Simulation summary

We ran r2SCAN+D4 on zinc gallium bromide (ZnGa2Br4) (Fddd, orthorhombic) and found that its formation energy is -0.7 eV per atom.
We ran DFT (r2SCAN) on RhCu6Au (Fm-3m) and found that its formation energy is 0.0 eV per atom.
When Th2InAs (P4/mmm) is calculated with DFT (r2SCAN), the formation energy is -0.8 eV per atom.
We ran DFT (PBE) on intermetallic CaNi4Al2 (P4_2/mnm, tetragonal) and found that its formation energy is -0.4 eV per atom.